{"formula": "PtSi", "case": "(010)-oriented slab, ~7 Å thick, outermost Pt replaced by Co", "xc": "PBEsol", "vacuum work function [eV]": 4.79}
{"formula": "Pd", "sg": "Fm-3m", "case": "(111) surface, 6.7 Å film", "measured": "work function = 5.16 eV (single crystal, (111) face)", "xc": "optB86b-vdW", "vacuum work function [eV]": 5.51}
{"formula": "Ti4Al2CN", "sg": "P-3m1", "case": "(11-20) surface, 6.1 Å film", "xc": "PBE", "vacuum work function [eV]": 3.30}
{"formula": "(11-20)-oriented RhCo surface", "sg": "R-3m", "case": "3.9-Å-thick slab", "xc": "PBE", "vacuum work function [eV]": 4.28}